DFT results

At the transition-state theory on ωB97M-V//r²SCAN+rVV10 level, the reaction Ru(tmm)(CO)3 → Ru(tmm)(CO)2* + CO (Ru(tmm)(CO)3 = tricarbonyl(trimethylenemethane)ruthenium) at a full inhibitor layer of acetylacetone (enol) (bound by Hacac + OH* → C5H7O2* + H2O; 3.1 per nm²) on a-Ta2O5 (4.7 OH/nm²) (surface cell area 1.27 nm², p = 10 Pa) (remark: not checked against measurements; an unconfirmed saddle; one patch of a glass that a learned potential made; the slab has a lower form; with estimated vibrations) shows an Arrhenius activation energy Ea with the adsorbed state as initial state, T = 250 °C of 1.80 eV, a log10 of the first-order rate constant for reaction of the adsorbed species, in s⁻¹, at 250 °C of -4.6, a log10(k_−1/s⁻¹) for the reverse step at 250 °C of 7.3 and a log10 of the reactive uptake coefficient at 250 °C of -15.8.
According to DFT-r2SCAN, molecular O2 trapped interstitially in an amorphous In/Ga/Zn oxide, In:Ga:Zn = 5:1:6 (total charge 0, triplet O2 configuration, both O atoms without bonds to metal atoms) (remark: a learned potential made the glass) has a length of the O-O bond of 1.224 angstrom, a highest defect-mode frequency in the harmonic, fixed-host approximation of 1434 cm^-1 and an avg. Bader charge per atom of that O of -0.11 e.
According to DFT-HSE06, germanium substituting for silicon (Ge_Si) in beta-silicon nitride (M_tot = 1 μ_B at q = -1, M_tot = 0 μ_B at q = -2) (remark: one charge is never the lowest (negative U); it has rearranged away from the named sites) has a mass-weighted atomic displacement between the relaxed -1 and -2 charge states of 13.92 amu^½ Å and a largest single-atom relaxation between charge states -1 and -2 of 1.58 angstrom.
According to DFT-r2SCAN, wurtzite Al0.75Sc0.25N with Mg on 6.25% of the cation sites and compensating vacancies on 2.08% of the N sites (unstressed, disorder represented by a single Al33Sc12Mg3N47 quasirandom cell) (remark: not checked against measurements) has a unit-cell dimension a of 3.250 angstrom and a lattice parameter c of 5.006 angstrom.